When tetragonal Au8Sn [I4/mmm] is calculated with HSE03 (remark: doubtful), the near-Fermi-level density of states (DOS, window half-width ≈ 0.2 eV) is 0.234 states/eV per atom.
We ran HSE on cubic WC [Fm-3m] and found that its near-Fermi-level density of states (DOS, window half-width ≈ 0.2 eV) is 0.463 states/eV per atom.
We ran HSE on rhombohedral Hf2InN [R3m] and found that its near-Fermi-level density of states (DOS, window half-width ≈ 0.2 eV) is 0.308 states/eV per atom and its average Fermi velocity is 5.573 10⁵ m/s.
We ran TM on trigonal TiPtS2Se2 [P3m1] (ε_[1-100] = -2%, uniaxial) and found that its near-Fermi-level density of states (DOS, window half-width ≈ 0.2 eV) is 0.138 states/eV per atom.
When orthorhombic CaPd2 [Imma] is calculated with SG4, the near-Fermi-level density of states (DOS, window half-width ≈ 0.2 eV) is 0.569 states/eV per atom.
We ran DFT-LDA on tetragonal HfPt2Au [I4/mmm] and found that its near-Fermi-level density of states (DOS, window half-width ≈ 0.2 eV) is 0.289 states/eV per atom and its average Fermi velocity is 6.847 10⁵ m/s.
We ran HSE on orthorhombic In2Ga2N3Sb [Amm2] (remark: doubtful) and found that its near-Fermi-level density of states (DOS, window half-width ≈ 0.2 eV) is 0.109 states/eV per atom.
When hexagonal IrRu3 [P63/mmc] is calculated with r²SCAN+rVV10, the near-Fermi-level density of states (DOS, window half-width ≈ 0.2 eV) is 0.830 states/eV per atom.
When orthorhombic HfGe [Cmcm] is calculated with HSE, the near-Fermi-level density of states (DOS, window half-width ≈ 0.2 eV) is 0.294 states/eV per atom.
When monoclinic VNi5 [C2/m] (ε_[001] = +1.5%, uniaxial) is calculated with GGA-PBEsol, the near-Fermi-level density of states (DOS, window half-width ≈ 0.2 eV) is 1.036 states/eV per atom, the energy difference ΔE with respect to the unstrained lattice is 1.891 meV per atom and the uniaxial stress (tension positive) is 3.687 GPa.
When rhombohedral La2Ru3Pt [R-3m] is calculated with BEEF-vdW, the near-Fermi-level density of states (DOS, window half-width ≈ 0.2 eV) is 0.781 states/eV per atom.
When tetragonal RhPdZnGa [P4mm] is calculated with r²SCAN+D3(BJ)-ATM, the near-Fermi-level density of states (DOS, window half-width ≈ 0.2 eV) is 0.306 states/eV per atom, the average Fermi velocity is 6.211 10⁵ m/s, the free-carrier plasma energy averaged over all directions is 5.508 eV, the in-plane Drude plasma frequency is 5.847 eV, the (ρλ)_avg over directions is 13.39 10⁻¹⁶ Ω m² and the basal-plane resistivity scaling figure of merit (ρ0λ) is 11.46 10⁻¹⁶ Ω m².
We ran PBEsol+SOC on monoclinic CoNi3Al2 [P2/m] and found that its near-Fermi-level density of states (DOS, window half-width ≈ 0.2 eV) is 0.895 states/eV per atom, its largest local spin magnetic moment μ_spin is 1.393 μB and its maximum on-site orbital magnetic moment (absolute value) is 0.086 μB.
When tetragonal Ca4AuCu [I422] ((001) plane strained biaxially by +2%) is calculated with vdW-DF3-opt2, the near-Fermi-level density of states (DOS, window half-width ≈ 0.2 eV) is 0.741 states/eV per atom, the energy difference ΔE with respect to the unstrained lattice is 4.359 meV per atom and the mean in-plane stress σ∥ (positive = tensile) is 1.256 GPa.
We ran GGA-PBEsol on rhombohedral Zr3Mg2 [R-3m] and found that its near-Fermi-level density of states (DOS, window half-width ≈ 0.2 eV) is 1.367 states/eV per atom, its G_Hill is 22.19 GPa, its E_VRH is 60.82 GPa, its elastic stiffness c11 is 122.7 GPa, its elastic stiffness c12 is 67.45 GPa and its elastic stiffness c13 is 44.42 GPa.
When V2Al [Cmcm] (+3% biaxial strain in the (010) plane) is calculated with r²SCAN+D3(BJ)-ATM, the near-Fermi-level density of states (DOS, window half-width ≈ 0.2 eV) is 0.954 states/eV per atom, the energy difference ΔE with respect to the unstrained lattice is 14.14 meV per atom and the mean in-plane stress σ∥ (positive = tensile) is 5.352 GPa.